Computed values

| Compound | Case | Theory | Remark | Result |
|---|---|---|---|---|
| germanium (100) surface, initially bare with p(2×2) buckled dimers, with 4.7 × 10¹⁴ H atoms/cm² adsorbed | reaction 1/2 H2(g) → H(surface), 1.28 nm² surface cell | rev-vdW-DF2//r2SCAN+rVV10 | r2SCAN+rVV10 missed its lab check on metals | ΔE_r averaged over coverage from 0 to this value -0.44 eV; incremental reaction energy, averaged from 3.1 per nm² up to this coverage -0.48 eV |
| gaseous ZrCp(NH2)2 | name: diamido(cyclopentadienyl)zirconium | ωB97M-V without VV10//ωB97X-D3(BJ) | - | dipole moment 0.33 D |